AgCu2VSe4 (space group P-42m) / HISS+SOC / Debye temperature Θ_D from the average sound velocity: 194.9 K
CaRhO6Br (space group P312) / PBEsol / Debye temperature Θ_D from the average sound velocity: 488.2 K
ZrPtO4 (space group I41md) / HSEsol / Debye temperature Θ_D from the average sound velocity: 481.8 K
LuCoH6 (space group R-3m) / LDA / Debye temperature Θ_D from the average sound velocity: 509.5 K
RuPt (space group P4/nmm) / r2SCAN / Debye temperature Θ_D from the average sound velocity: 395.6 K
lutetium pyrogermanate (space group C2/m) / HSE06 / Debye temperature Θ_D from the average sound velocity: 407.3 K
K3AgCl4 (space group Cmmm) / PBEsol / Debye temperature Θ_D from the average sound velocity: 188.2 K
Ca3BSbO3 (space group P63/mmc) / PBEsol / Debye temperature Θ_D from the average sound velocity: 445.2 K
Lu5YO9 (space group P31m) / PBEsol / Debye temperature Θ_D from the average sound velocity: 322.4 K
Ga3AlN2P2 (space group R3m) / PBEsol / Debye temperature Θ_D from the average sound velocity: 467.1 K
Cu6SnMoSe4S4 (space group Imm2) / PBEsol / Debye temperature Θ_D from the average sound velocity: 255.5 K
ZnAc2O4 (space group I4/mmm) / PBEsol / Debye temperature Θ_D from the average sound velocity: 360.3 K